DFT results

Ag3MnF7 (Cm, monoclinic), (010) face, 10.6 Å slab by DFT (PBEsol) -> ionization potential (IP) 6.06 eV
delafossite copper aluminum oxide (R-3m, rhombohedral), (11-20) face, 7.1 Å slab by HSE06 hybrid DFT -> ionization potential (IP) 5.32 eV
BaCu2Se2 (Pnma), (001) surface, 10.6 Å film by r2SCAN meta-GGA -> ionization potential (IP) 2.90 eV
Cs2NaTiCl6, (110) film, about 11 Å thick, with F for the outermost Cl by HSE06 hybrid DFT -> ionization potential (IP) 4.93 eV
TiS2I2, sheet by DFT-LDA -> ionization potential (IP) 6.06 eV
Hf2TiSe6, sheet by TASK -> ionization potential (IP) 5.86 eV
cristobalite-type germanium dioxide (P4_12_12, tetragonal), (001) face, 10.8 Å slab by DFT-LDA -> ionization potential (IP) 8.26 eV
Na3H2I (Immm), (100) surface, 8.6 Å film by HSE06 hybrid DFT -> ionization potential (IP) 5.50 eV
ZrSnS4 (C2/m, monoclinic), sheet, 1-layer by r2SCAN+D3(BJ) -> ionization potential (IP) 6.97 eV
α-cristobalite silica (P4_12_12, tetragonal), (001) face, 12.3 Å slab by HSE06 hybrid DFT -> ionization potential (IP) 9.26 eV; vs experiment: SiO2 (amorphous): ionisation energy = 9.4 eV
germanium telluride (P4/m, tetragonal), (100) face, 11.1 Å slab by vdW-DF3-opt2 -> ionization potential (IP) 4.70 eV
Pb5CdSe6 (C2/m, monoclinic), (010) face, 19.1 Å slab by optPBE-vdW -> ionization potential (IP) 4.77 eV
NaAg2AsO4 (I-42m), (100) surface, 12.3 Å film by r2SCAN meta-GGA -> ionization potential (IP) 5.86 eV
SrAuBi (F-43m, cubic), (110) face, 10.0 Å slab by HSE06 hybrid DFT -> ionization potential (IP) 3.17 eV
Ba4SnF10 (I4/m), (101) surface, 10.3 Å film by GAM -> ionization potential (IP) 4.93 eV
SbInSeTe2 (R3m, rhombohedral), sheet, 1-layer by r2SCAN+D3(BJ) (remark: doubtful) -> ionization potential (IP) 4.96 eV